DFT results

compound & symmetry & system & theory & remark & result \\
\hline
trigonal HgZn5S6 & P3m1 & phosphorus atom occupying a sulfur lattice site (site 5 of 6), 1 in 24 & DFT (PBEsol) & doubtful: the moment doesn't fit the electron count, so bands are partly filled on this k-mesh & calculated widest gap near the Fermi level 0.828 eV; calculated gap between filled and empty levels 0.000 eV \\
orthorhombic La3SbO7 & Cmcm & neutral lanthanum vacancy (7-fold site), 44-atom cell & HSE06 hybrid DFT & - & calculated widest gap near the Fermi level 2.425 eV; calculated gap between filled and empty levels 1.758 eV; net spin moment of the cell 3 μB; largest spin moment on one atom 0.894 μB \\
Ga3Al5As7Sb & Cm & Sn substituting for Ga (site 2 of 3), 1 in 6 & MACE-MPA-0 (machine-learned potential) & - & substitution energy 0.85 eV \\
tetragonal Ra2TeF2 & I4/mmm & - & DFT (PBEsol) & - & calculated band gap 2.47 eV \\